Computed values

Fe₃Zn [#65]; optB86b-vdW+SOC (remark: doubtful); density of electronic states g(E) within roughly 0.4 eV on either side of the Fermi level: 1.060 states/eV per atom; largest local spin magnetic moment μ_spin: 1.746 μ_B; maximum on-site orbital magnetic moment (absolute value): 0.057 μ_B
CoIrPt₄ [#12]; HSE06; density of electronic states g(E) within roughly 0.4 eV on either side of the Fermi level: 0.582 states/eV per atom; spin polarisation near the Fermi level: 7.53 %; largest local spin magnetic moment μ_spin: 2.509 μ_B
La₂Sn₃SiSb₂ [#69]; PBEsol (remark: doubtful); density of electronic states g(E) within roughly 0.4 eV on either side of the Fermi level: 0.610 states/eV per atom
Sr4NiPtCu2P4 [Imm2]; r2SCAN-L (remark: doubtful); density of electronic states g(E) within roughly 0.4 eV on either side of the Fermi level: 0.331 states/eV per atom
Y₆NbSe₁₂ [#148]; PBEsol; density of electronic states g(E) within roughly 0.4 eV on either side of the Fermi level: 0.456 states/eV per atom; Voigt–Reuss–Hill shear modulus: 11.81 GPa; modulus of elasticity (Hill average): 33.16 GPa; elastic stiffness constant C11: 81.23 GPa; elastic stiffness constant C12: 58.56 GPa; elastic stiffness constant C13: 38.93 GPa
TaZrN₂ [#189], lattice fixed to that of TaNbN₂; HSE06; density of electronic states g(E) within roughly 0.4 eV on either side of the Fermi level: 0.380 states/eV per atom
ScAu₄Sn [#216]; r2SCAN+SOC; density of electronic states g(E) within roughly 0.4 eV on either side of the Fermi level: 0.532 states/eV per atom
TiRu5 [Amm2]; TM; density of electronic states g(E) within roughly 0.4 eV on either side of the Fermi level: 1.116 states/eV per atom